Simulation summary

r²SCAN+rVV10 gives an F atom (in F4P; bonded to P; F-P 1.55 Å; one of 2 alike) of reacted PF5 (split into F4HOP (with OH from the slab, with no bond to the surface) and F (on Si)) on SiO₂(101) (α-cristobalite, single SiOH: 4.9 nm⁻²) (coverage 0.61 per nm²) (remark: other products may be lower) a height above the adsorbate-free surface's top heavy atom of 2.5 Å.
r²SCAN+rVV10 gives an F atom (bonded to Al of the surface; F-surface Al 1.66 Å) of reacted MoF6 (split into F4Mo (on Al and O) and 2 × F (on Al)) on clean (0001)-oriented α-Al₂O₃ surface (coverage 0.73 per nm²) (remark: other products may be lower) a height above the adsorbate-free surface's top heavy atom of 2.2 Å.
r²SCAN+rVV10 predicts that a Cl atom (in Cl3MoO; bonded to Mo, and to Hf of the surface; Cl-Mo 2.47 Å, Cl-surface Hf 2.70 Å; one of 2 alike) of the adsorbed product of the step O-H* + MoOCl4 → O-MoOCl3* + HCl on hydroxyl-covered monoclinic HfO₂(1̄11) with OH densities of 2.3 nm⁻² (terminal) and 2.3 nm⁻² (bridging) (coverage 0.76 per nm²) (remark: the product may have lower forms) has a height above the adsorbate-free surface's top heavy atom of 0.5 Å.
r²SCAN+rVV10 gives an O atom (bonded to C, and to Si of the surface; O-C 1.28 Å, O-surface Si 1.82 Å) of intact adsorbed W(CO)6 on (111)-oriented CoSi₂ with a bare surface ending in the atomic planes Si, Co, Si (coverage 0.91 per nm²) (remark: partly dissociated, with a bond stretched by over 18%; at best metastable, as a reacted form is lower) a height above the adsorbate-free surface's top heavy atom of 1.7 Å.
r²SCAN+rVV10 gives an N atom (bonded to 2 C and Zr; N-C 1.43 Å, N-Zr 2.08 Å) of intact adsorbed Zr(NMe2)4 on RuAl(110) (clean surface) (coverage 1.00 per nm²) a height above the adsorbate-free surface's top heavy atom of 2.9 Å.
r²SCAN+rVV10 predicts that an O atom (in C5H7O2; bonded to C, and to Ru of the surface; O-C 1.25 Å, O-surface Ru 2.13 Å) of the adsorbed product of the step Cu(acac)2 → Cu(acac)* + acac* on bare Ru(0001) slab (coverage 0.99 per nm²) (remark: the product may have lower forms) has a height above the adsorbate-free surface's top heavy atom of 2.1 Å.
r²SCAN+rVV10 predicts that a Mo atom (bonded to 2 O and 2 Cl, and to 2 N of the surface) of intact adsorbed MoO2Cl2 on Si(100)-2×1 surface saturated with H–Si–Si–NH₂ dimers, all oriented the same way within a row (coverage 0.85 per nm²) (remark: at best metastable, as a reacted form is lower) has a height above the adsorbate-free surface's top heavy atom of 1.4 Å.
r²SCAN+rVV10 gives a Cl atom (bonded to Si; Cl-Si 2.28 Å; one of 2 alike) of intact adsorbed Si2Cl6 on β-Si₃N₄(0001) surface with 6.0 NH₂ and 6.0 NH groups per nm² (coverage 0.67 per nm²) a height above the adsorbate-free surface's top heavy atom of 1.7 Å.
r²SCAN+rVV10 predicts that a Cl atom (in Cl3OW; bonded to W, and to Ir of the surface; Cl-W 2.37 Å, Cl-surface Ir 2.45 Å) of reacted WOCl4 (split into Cl3OW (on Ir) and Cl (on Ir)) on bare Ir(111) slab (coverage 0.98 per nm²) (remark: other products may be lower) has a height above the adsorbate-free surface's top heavy atom of 2.5 Å.